compound & symmetry & system & theory & remark & result \\
\hline
SrRu$_{2}$O$_{6}$ & #162 & C$_{O}$, 16.7% C doping & DFT-PBEsol & doubtful & net spin magnetisation per cell 0.305 μB; largest single-site spin moment (m$_{max}$) 0.074 μB \\
LaIrZn & #157 & Al$_{Zn}$, 1/9 substitution & mBEEF & doubtful: it includes the strain energy of another functional's geometry & substitution energy E$_{sub}$ -0.84 eV \\
Zr$_{5}$Ni$_{2}$ & #15 & - & DFT-PBEsol & - & average volume per atom 19.1 Å3/atom \\
Rh$_{3}$Si & #140 & Al$_{Si}$, 1/8 substitution & MACE-MPA-0 (machine-learned potential) & - & substitution energy E$_{sub}$ 0.16 eV \\
SmZn$_{2}$Al$_{2}$ & #139 & - & SevenNet-l3i5 (machine-learned potential) & not the ground state & Hill-averaged shear modulus G$_{H}$ 25.27 GPa; VRH Young's modulus 68.70 GPa; C11 109.1 GPa; C12 69.84 GPa; C13 65.31 GPa; C33 112.7 GPa \\
A15 Cr$_{3}$Pt & - & Mn$_{Pt}$, 1/8 substitution & DFT-PBEsol & - & substitution energy E$_{sub}$ 0.08 eV \\
Nb$_{6}$RhAu & #200 & Nb$_{Rh}^{0}$, 32-atom cell, μ$_{i}$ = μ$_{i}$(pure element) & SevenNet-0 (machine-learned potential) & - & defect formation enthalpy ΔH$_{f}$ 0.76 eV \\
Sr$_{2}$Cu$_{3}$O$_{5}$ & #65 & (100) face, film thickness 5.8 Å & hybrid DFT (HSE06) & - & work function φ 3.94 eV \\
Nb$_{4}$SiBi$_{2}$ & #140 & (101) face, film thickness 11.1 Å & r2SCAN+SOC & - & electronic DOS in a window of about ±0.2 eV centered on the Fermi energy 0.694 states/eV per atom \\
Co$_{4}$Cu & #166 & - & DFT (LDA) & - & electronic DOS in a window of about ±0.2 eV centered on the Fermi energy 0.985 states/eV per atom; spin polarisation near the Fermi level -62.89 %; largest single-site spin moment (m$_{max}$) 1.558 μB \\
AuCu$_{2}$Sn$_{3}$ & #164 & (10$\bar{1}$0) face, film thickness 7.3 Å & hybrid DFT (HSE06) & doubtful: it includes the strain energy of another functional's geometry & surface energy σ 0.79 J/m² \\
Sr$_{2}$CaYMg$_{8}$Pt$_{4}$ & #8 & - & LDA (VWN) & - & electronic DOS in a window of about ±0.4 eV centered on the Fermi energy 0.544 states/eV per atom \\
ordered Sr$_{0.375}$Ca$_{0.625}$ & #166 & (11$\bar{2}$0) face, film thickness 8.0 Å & DFT (r2SCAN) & - & ⟨d$_{NN}$⟩ 3.902 Å; slab thickness between the outermost nuclei 6.563 Å; smallest interatomic separation 3.762 Å \\
BeZn$_{2}$S$_{3}$ & #44 & (010) face, film thickness 5.5 Å & hybrid DFT (HSE06) & - & calculated smallest direct gap 3.788 eV \\
MgAgCu2 & I4/mmm & (100) surface, 7.7 Å film & r2SCAN+SOC & - & surface energy σ 1.16 J/m² \\
thortveitite-type Sc$_{2}$Ge$_{2}$O$_{7}$ & - & vanadium on the Ge site, 1/6 substitution & DFT (r2SCAN) & - & calculated occupied-unoccupied gap 0.726 eV \\
wurtzite CdS & P63mc & Ge substituting for S, 1 in 24 & DFT (r2SCAN) & - & lattice constant a 4.153 Å; cell parameter along the c axis 6.847 Å; avg. dopant–NN distance (4 neighbors) 2.659 Å; volume change per atom 0.680 % \\
V2NbMoS8 & Imm2 & Ti substituting for V, 1 in 4 & PBEsol+DMFT & - & highest long-lived on-site d-electron moment in the paramagnetic (PM) phase 0.690 μB; largest instantaneous d-shell magnetic moment 1.853 μB \\
Ti$_{5}$C$_{3}$P$_{2}$ & #166 & - & r2SCAN-L & - & electronic DOS in a window of about ±0.4 eV centered on the Fermi energy 0.414 states/eV per atom \\
NaCuF$_{3}$ & #62 & (100) face, film thickness 8.3 Å & DFT (LDA) & - & net magnetization 0.00 Bohr magnetons per atom \\
CdInPS & #160 & Au$_{Cd}$, 1/7 substitution & hybrid DFT (HSE06) & doubtful & net spin magnetisation per cell 0.250 μB; largest single-site spin moment (m$_{max}$) 0.023 μB \\
MgPtAgGa & F-43m & (110) surface, 11.1 Å film & BLYP & - & work function φ 4.07 eV \\
YbCo$_{3}$ & #166 & Ru$_{Co}$ (site 2 of 3), 11.1% Ru doping & DFT-PBEsol & - & spin polarisation near the Fermi level -50.87 %; largest single-site spin moment (m$_{max}$) 1.645 μB \\
La$_{2}$Pd$_{6}$Zn & #164 & (10$\bar{1}$0) face, film thickness 9.9 Å & hybrid DFT (HSE06) & doubtful & work function φ 3.14 eV \\
Sr$_{3}$Sn$_{5}$ & #63 & In$_{Sn}$ (11-fold site), 1/20 substitution & HISS & - & electronic DOS in a window of about ±0.4 eV centered on the Fermi energy 0.349 states/eV per atom \\
SrRu$_{2}$Ge$_{2}$ & #139 & (100) face, film thickness 4.3 Å & TASK & - & work function φ 3.52 eV \\
ordered In$_{0.75}$Al$_{0.25}$P$_{0.5}$As$_{0.5}$ & #35 & S$_{As}$, 1/8 substitution & PET-MAD-S 1.6 (machine-learned potential) & - & substitution energy E$_{sub}$ -0.55 eV \\
ordered In$_{0.625}$Ga$_{0.375}$Se$_{0.625}$S$_{0.375}$ & #156 & - & HSE06+D3(BJ) & - & heat of formation -0.64 eV per atom \\
NiV2O6 & Amm2 & (010) surface, 8.0 Å film & r2SCAN+rVV10 & - & surface energy σ 0.67 J/m² \\
TaFePt$_{2}$ & #139 & (100) face, film thickness 7.7 Å & MACE-MPA-0 (machine-learned potential) & - & surface energy σ 2.29 J/m² \\
MnIrCl$_{6}$ & #5 & freestanding sheet, thickness 1 layer & PBEsol+DMFT & - & highest long-lived on-site d-electron moment in the paramagnetic (PM) phase 4.570 μB; largest instantaneous d-shell magnetic moment 4.621 μB \\
CrS$_{2}$ & #160 & P$_{S}$ (site 1 of 2), 1/32 substitution & DFT (LDA) & doubtful: it includes the strain energy of another functional's geometry & substitution energy E$_{sub}$ 1.65 eV \\